ordered ZnSe0.2Te0.8 (R3m, no. 160) was studied in PBEsol, where its volume equals 27 Å3/atom. B3 aluminium phosphide was studied in SevenNet-l3i5+D3(BJ) (machine-learned potential), where its volume equals 20 Å3/atom.